Computed values

Compound & System & Method & Remark & Result \\
\hline
first transition state in the aqueous cleavage of the Si-N bond of Si(NH2)(OH)2-N(SiH3)2 (a cluster model of silicon nitride) by two HF & 3 further explicit waters, etchant at 1 mol/L, its parts already together, associative path; at this point: Si-F forms & B3LYP-D4/C-PCM & - & Si(central)–N(leaving) bond length 1.710 Å; abs(ν$_{imag}$) 133 cm-1; forming Si–F bond distance 2.380 Å; bond angle between the attacking and departing groups 85 degrees \\
gas-phase dissociative electron attachment e⁻ + V(NtBu)I3 → V(NtBu)I2 + I⁻ & - & PBE0-D3(BJ)//ωB97X-D3(BJ) & not checked against measurements; the double hybrid and the other functionals disagree & thermodynamic threshold energy at 0 K -0.80 eV \\
Ru(0001) with 1.0 I per nm² on its terrace & etch step *RuI + *I → RuI2(g) (the Ru is an adatom, and takes I from the terrace), 1.01 nm² cell & transition-state theory on rev-vdW-DF2//r²SCAN+rVV10 & not checked against measurements; its electronic state is in doubt; the initial surface has a lower form; the products lie above the transition state & log10(k/s⁻¹) for barrier crossing at 25 °C 10.8; log10(k/s⁻¹) for barrier crossing at 250 °C 11.5; log10(k/s⁻¹) for barrier crossing at 600 °C 11.9 \\
gaseous CH2FCH2 & name: 2-fluoroethyl radical & binary-encounter-Bethe (BEB) theory on G0W0 levels//ωB97X-D3(BJ) & not checked against measurements & σ$_{ion}$ (total, electron impact, 10 eV) 0.0500 Å²; σ$_{ion}$ (total, electron impact, 12 eV) 0.205 Å²; σ$_{ion}$ (total, electron impact, 15 eV) 0.557 Å²; σ$_{ion}$ (total, electron impact, 20 eV) 1.68 Å²; σ$_{ion}$ (total, electron impact, 30 eV) 3.76 Å²; σ$_{ion}$ (total, electron impact, 50 eV) 5.74 Å² \\
clean Si(111)-2×2 with adatoms & reaction P(SiH3)3(g) → P(SiH3)2* + SiH3* (dissociative adsorption; P(SiH3)2 goes to the Si adatom and SiH3 to the Si rest atom) at an adatom and the nearest rest atom (bare Si and bare Si), 1.54 nm² cell & transition-state theory on HSE06-D3(BJ)//r²SCAN+rVV10 & r2SCAN+rVV10 missed its lab check on barriers; a spin crossing wasn't calculated; its electronic state is in doubt; the surface has already gained unpaired spins & log10 k$_{ads}$→TS (k in s⁻¹) at 400 °C 10.6; log10 k$_{ads}$→TS (k in s⁻¹) at 600 °C 10.9; log10 k$_{ads}$→TS (k in s⁻¹) at 800 °C 11.1; log10 k$_{ads}$→TS (k in s⁻¹) at 1000 °C 11.2 \\
a single Nb adatom on Rh(100) & - & r²SCAN+rVV10 & the program warned about an electronic state & minimum adatom–Rh distance at the TS of the lowest-barrier hop 2.20 Å; height above the topmost atom of the clean surface at the saddle point of the lowest-barrier hop 1.69 Å; Bader charge at the transition state of the lowest-barrier hop 1.05 e; size of the adatom's Hirshfeld spin moment at the activated state of the easiest hop 0.00 μB \\
cubic scandium oxide & magnesium atom occupying a scandium lattice site (Mg$_{\mathrm{Sc}}$), Sc site type: 6 × O at mean 2.12 Å, spin polarization 1 μB at q = 0 and 0 μB at q = -1, metastable minimum used for q = -1 & HISS & the same atoms are lower as another defect; such values missed their lab check & photon energy of vertical emission on electron capture at charge 0, if radiative 3.78 eV; vertical photoionisation energy for hole release from charge state 0 2.87 eV \\
H$_{3}$O⁺-assisted hydrolysis of InCl$_{2}$(H$_{2}$O)–AsH$_{2}$ (a cluster mimicking InAs) at the In–As bond in water & 3 more waters included explicitly, 1 mol dm⁻³ etchant, proceeds by hydrolysis & LC-ωPBE-D3(BJ)/SMD//B3LYP-D4 & this method missed its lab check; the change with temperature is unreliable; the metal has fewer neighbors than in many solids, so may react far more easily than its film; the metal may hold too few waters; ωB97M-V's barriers on metals are below measured ones & log10 of the Eyring rate constant per bond (s⁻¹) at 80 °C and 1 M etchant 2.9; log10 of the Eyring rate constant per bond (s⁻¹) at 160 °C and 1 M etchant 2.9 \\